Crystal	Symmetry	lab value	Method	Lattice constant a [Å]	Lattice parameter c [Å]
tetragonal cerium dicarbide	I4/mmm	a = 3.88, c = 6.49 Å (C11)	PBEsol	3.707	6.254